r2SCAN+D3(BJ)-ATM run on As1 F4 H16 P3 (Cm) (remark: doubtful: it includes the strain energy of another functional's geometry) finished: formation energy = -0.51 eV/atom
PBE+D3 run on Ca1 F4 Hg1 (Cmmm), (100) face, film 10.9 angstroms in thickness finished: specific surface energy = 0.57 J/m2